Computed values

- Ge at the Σ13 (431)[-111] symmetric tilt grain boundary in bcc Mo, most favorable segregation site, 1 solute per 1.01 nm²: r2SCAN shortest Ge-Mo distance from the solute 2.51 angstrom, net atomic charge of the Ge solute (Bader) -0.73 e, volume of the Voronoi polyhedron around the Ge solute 15.5 Å3